Calculated properties

Formula & Case & Functional & Remark & O 1s binding energy shift without final-state effects, relative to the O average in the defect-free film [eV] & Initial-state O 1s core-level binding energy shift relative to the same atom in the defect-free structure [eV] \\
\hline
a-InGaZnO4 & O atom (bonded to 2 In and 1 Ga; 2.53 Å from the defect) at an O vacancy (charge +2; the missing O was bonded to 1 Ga and 2 Zn; nearest metals Zn at 2.0 Å, Zn at 2.0 Å, Ga at 2.6 Å, Ga at 2.9 Å and In at 3.7 Å) & r2SCAN & not checked against measurements; a learned potential made the glass; includes a lasting rearrangement of the glass; without the cell's charged background, about 0.2 eV higher per unit of positive charge; with the core hole its sign may differ & 0.44 & 0.32 \\